{"formula": "sodium manganese trifluoride", "sg": "R3m, No. 160", "xc": "r²SCAN+U", "energy of formation [eV/atom]": -2.9}